compound  system  method  remark  result
AlH(Me-amd) adsorbed on Al/Ir-terminated IrAl(110)  Me-amd: N,N'-dimethylacetamidinate  rev-vdW-DF2  this method missed its lab check; a bond is so stretched that an adsorbate may be little more than its pieces  reaction energy to form it from solid aluminum and gaseous CH4, NH3 and H2 0.67 eV
clean Si(001)-2×1 whose outermost atomic layer is Sb  neutral P atom on Si's site, slab model with a 2.36 nm² lateral cell  RPBE//r2SCAN+rVV10  r2SCAN+rVV10 missed its lab check  E(layer 2) − E(layer 9) 0.02 eV; energy of the atom in the third layer between the dimer rows relative to the ninth layer 0.18 eV; E_seg, 9th → 4th layer, between dimer rows (negative if favorable) 0.12 eV; E_seg, 9th → 4th layer, under a dimer row (negative if favorable) -0.08 eV; layer-9-to-layer-6 segregation energy, negative values favour segregation -0.01 eV
NH3(ads) on Rh(111) with an initial acetylacetonate coverage of 1.3 per nm²  1.57 nm² cell, acac: acetylacetonate  rev-vdW-DF2  -  total net Bader charge summed over the adsorbate atoms 0.21 e; adsorption-induced work function shift Δφ -0.38 eV; maximum harmonic vibrational wavenumber of the adsorbate 3440 cm⁻¹
the gas-phase dissociative electron attachment e⁻ + AlMe2(dmae) → AlMe(dmae) + CH3⁻  dmae: 2-dimethylaminoethoxo  PBE0-D3(BJ)//ωB97X-D3(BJ)  not checked against measurements  thermochemical onset at 0 K 3.62 eV